| Compound | Space group | Theory | Remark | Highest-frequency Γ mode without LO–TO splitting [cm-1] |
|---|---|---|---|---|
| Ba3SrTa2O9 | P-3m1 | MACE-MPA-0 (machine-learned potential) | without LO-TO splitting | 801 |